Simulation summary

a mean-field microkinetic model on rev-vdW-DF2 (worse than guessing on published processes) run on thermal atomic layer deposition of Ir on Ir(111) using IrCl(CO)3, O2 and CH3OH, pulsed in that order, doses: 10 Pa for 2 s then 100 Pa for 10 s then 100 Pa for 10 s, with 5 s purges (remark: this model missed its lab check; the model has no sink for the precursor's carbon, so any that stays limits growth; no growth of Ir, with solid IrO2 favoured; that may be false, as this functional puts deposition too far uphill) finished: net Ir growth per cycle (100 °C) = 0.00 atoms/nm²